First-principles data

According to r2SCAN meta-GGA, O interstitial at the Si-core 90° basal Shockley partial dislocation in SiC (P63mc, hexagonal) (4H polytype, Burgers vector 1/3⟨1-100⟩, line along ⟨11-20⟩, glide plane (0001), core structure: glide set, with the single-period reconstruction, one defect per 12.3 Å of line) has a distance from O to its nearest atom (at the core, charge 0) of 1.59 Å, a Löwdin charge of O (at the core, charge 0) of -0.82 e, a distance of its best site from the core's centre (charge 0) of 0.2 Å and an excess Voronoi volume of its best site in the clean core (charge 0) of 5.0 %.